Calculated properties

alpha-cristobalite SiO2 (101) surface, single silanol coverage 4.9 /nm², reaction O-SiH2I* + H2O + H2O → O-SiH2(OH)* + HI + H2O (co-reactant's ligand exchange; following O-H* + SiH2I2 → O-SiH2I* + HI; the grafted Si is bonded to one O of the surface), 1.63 nm² supercell by transition-state theory on HSE06-D3(BJ)//r²SCAN+rVV10 (remark: r2SCAN+rVV10 missed its lab check on barriers; a higher saddle may lie on the way; the products lie above the transition state) -> decadic logarithm of the kinetic constant in 1/s for an intermediate crossing the barrier at 100 °C 4.5, decadic logarithm of the kinetic constant in 1/s for an intermediate crossing the barrier at 200 °C 6.5, decadic logarithm of the kinetic constant in 1/s for an intermediate crossing the barrier at 300 °C 7.9, decadic logarithm of the kinetic constant in 1/s for an intermediate crossing the barrier at 400 °C 8.8
otherwise H-covered Si(110), reaction SiH2CH3* → SiH* + CH4(g) (elimination from an adsorbed fragment; the group's CH3 leaves with one of its own H atoms) at two bonded surface atoms (Si-SiH2CH3 and Si-H), 1.25 nm² cell by transition-state theory on HSE06-D3(BJ)//r²SCAN+rVV10 (remark: not checked against measurements) -> log₁₀ of the first-order rate constant for crossing the barrier from the start of the path, in s⁻¹, at 400 °C -7.1, log₁₀ of the first-order rate constant for crossing the barrier from the start of the path, in s⁻¹, at 600 °C -2.3, log₁₀ of the first-order rate constant for crossing the barrier from the start of the path, in s⁻¹, at 800 °C 0.7, log₁₀ of the first-order rate constant for crossing the barrier from the start of the path, in s⁻¹, at 1000 °C 2.8
clean Si(001)-(2×1) surface, reaction NH3(g) → NH2* + H* (dissociative adsorption; NH2 goes to the Si atom and H to the Ge atom) at neighbouring atoms of two dimers in one row (bare Si and bare Ge), 2.36 nm² supercell by transition-state theory on rev-vdW-DF2//r²SCAN+rVV10 (remark: r2SCAN+rVV10 missed its lab check on barriers; a state with two lone dangling bonds may have a lower, spin-polarized form; the adsorbed state is at another site) -> log10 k (s⁻¹) for barrier crossing from the adsorbed state, 400 °C 5.5, log10 k (s⁻¹) for barrier crossing from the adsorbed state, 600 °C 7.1, log10 k (s⁻¹) for barrier crossing from the adsorbed state, 800 °C 8.1, log10 k (s⁻¹) for barrier crossing from the adsorbed state, 1000 °C 8.8
β-Si3N4(0001) substrate with reactive-site densities of 6.0 NH2/nm² and 6.0 NH/nm², reaction N-H* + Sn(NMe2)4 → N-Sn(NMe2)3* + HNMe2 (first ligand exchange), 1.50 nm² supercell by transition-state theory on rev-vdW-DF2//r²SCAN+rVV10 (remark: r2SCAN+rVV10 missed its lab check on barriers; a higher saddle may lie on the way) -> log10 k (s⁻¹) for barrier crossing from the adsorbed state, 100 °C 0.0, log10 k (s⁻¹) for barrier crossing from the adsorbed state, 200 °C 2.7, log10 k (s⁻¹) for barrier crossing from the adsorbed state, 300 °C 4.5, log10 k (s⁻¹) for barrier crossing from the adsorbed state, 400 °C 5.7